Calculated properties

dissociative electron attachment to gas-phase AlCl3(CO) giving AlCl2(CO)⁻ (a weakly bound complex of fragments) + Cl by r²SCAN-D4//ωB97X-D3(BJ) (remark: not checked against measurements) → thermochemical reaction threshold ΔE(0 K) 3.24 eV
bare non-crystalline InGaZnO4, surface Zn atom (bonded to 3 O, and to N of the adsorbate; 1.5 Å below the adsorbate-free surface's top heavy atom) beside intact adsorbed Zr(NMe2)4, at a coverage of 0.86/nm² by PBEsol ΔSCF on r²SCAN+rVV10 geometries (remark: its lab check passed, but had no case like this; one small patch, and a learned potential made the glass; partly dissociated, with a bond stretched by over 18%) → EB(Zn 2p3/2) − EB(substrate Zn 2p3/2) 0.28 eV
gas-phase abstraction Ru(EtCp)(dmpd) + CH3 → Ru(cyclo[C(CH2CH2)CHCHCHCH])(dmpd) + CH4, dmpd: 2,4-dimethylpentadienyl by r²SCAN-D4//ωB97X-D3(BJ) (remark: the same calculation in ωB97M-V missed its lab check on transition metals' reaction enthalpies) → ΔH_rxn at 298 K 34.1 kJ mol⁻¹
Mo thermal ALD process Mo(C6H6)2/O3/H2 on Mo(321), doses: 10 Pa for 2 s then 100 Pa for 10 s then 100 Pa for 10 s, with 5 s purges by a mean-field microkinetic model on r²SCAN+rVV10//rev-vdW-DF2 (worse than guessing on published processes) (remark: this model missed its lab check; every site acts as a step edge in the model; the precursor already loosens a ligand as it lands; the model has no sink for the precursor's carbon, so any that stays limits growth; no sign that the precursor is stable; saturation is unsure, as dense layers rebuild the surface) → maximum deposition temperature within the ALD window, scanned from 50 to 400 °C 400 °C
isolated neutral As–Pt atom pair, zero of energy at infinitely separated atoms, lowest electronic state obtained by scalar-relativistic MP2 (remark: not checked against measurements) → interaction energy at a separation of 0.5 Å 3061.9 eV, interaction energy at a separation of 0.6 Å 1600.2 eV, interaction energy at a separation of 0.7 Å 895.6 eV, interaction energy at a separation of 0.8 Å 533.2 eV, interaction energy at a separation of 0.9 Å 328.8 eV, interaction energy at a separation of 1 Å 205.3 eV
rhodium aluminide(210) slab [Pm-3m], outer planes as cut: Al/Rh/Al/Rh at depths of 0.0/0.7/1.3/2.0 Å by r²SCAN+rVV10//rev-vdW-DF2 (remark: not checked against measurements) → specific surface energy (at mid-range chemical potentials) 2.44 J/m^2
hydroxylated monoclinic HfO2(-111), with 2.3 terminal OH and 2.3 bridging OH per nm², O atom (in C2H7HfO3; bonded to H and Hf) of the adsorbed product of the step O-Hf(OMe)3* + H2O → O-Hf(OH)(OMe)2* + MeOH (earlier: Hf(OMe)4 monomer binds at O-H and loses OMe as MeOH), coverage 0.76 per nm² by r²SCAN on r²SCAN+rVV10 geometries (remark: the product may have lower forms) → initial-state Bader charge of O (no core hole) -1.32 e, final-state partial charge on O from Bader analysis, including the charge of the core hole -0.78 e, core-hole-induced increase in the adsorbate's Bader electron count (overestimates CT) 0.24
amorphous Ga-Zn oxide (Ga:Zn = 1:5), Ga atom (neighbours O at 1.82, 1.82 and 1.83 Å; nearest metal Ga at 2.90 Å; 1.79 Å from the defect) at an O vacancy (charge +1; the missing O was bonded to 2 Ga and 1 Zn; nearest metals Ga at 1.8 Å, Ga at 2.0 Å, Zn at 2.6 Å, Zn at 3.0 Å and Zn at 3.4 Å) by LAK on r²SCAN geometries (remark: not checked against measurements; a learned potential made the glass; the isotropic part lacks core polarization; this form is never the stable one in HSE06) → ⁶⁹Ga Fermi-contact hyperfine constant 534 MHz, principal value of A(⁶⁹Ga) with the smallest magnitude 483 MHz, ⁶⁹Ga hyperfine principal value (intermediate in magnitude) 486 MHz, gallium-69 principal hyperfine parameter A of largest magnitude 631 MHz
iridium [Fm-3m], vacancy (V_Ir) by DFT-PBEsol (remark: the same calculation in r2SCAN missed its lab check on diffusion in compounds, but not in pure metals) → Em 2.80 eV, diffusion activation energy Q (E_f + Em) 4.69 eV
single Zn atom on freestanding 1H-phase WSe2 monolayer with both Se atoms removed from each of two neighbouring columns, adsorption site, 77-atom periodic sheet by HSE06+rVV10 on r²SCAN+rVV10 geometries → E_HOMO vs. vacuum level on the side with the atom -5.48 eV, ε_LUMO relative to E_vac on the atom's side -4.38 eV
otherwise H-covered Ge(001)-2×1 under −1.5% in-plane strain, reaction Cl* + H* → HCl(g) (recombinative desorption; both atoms leave one Ge atom) with both atoms from the first of two neighbouring top atoms that aren't dimerised (GeH-Cl and GeH-H), periodic surface cell, 2.48 nm² by ωB97M-V//r²SCAN+rVV10 (remark: not checked against measurements) → ΔE to the non-interacting products (reaction energy) 1.59 eV, ΔEr to the adsorbed product state, prior to desorption 1.44 eV, product desorption energy 0.15 eV
HF adsorbed on hydroxylated wurtzite ZnO(0001) with 5.6 bridging OH per nm², associative (non-dissociative) adsorption at 0.92 nm⁻² by RPA+rSE@PBEsol//r²SCAN+rVV10 (remark: not checked against measurements; the slab has an unscreened polarization field; at best metastable, as a reacted form is lower in r2SCAN+rVV10) → ΔE_ads (negative means binding) -0.45 eV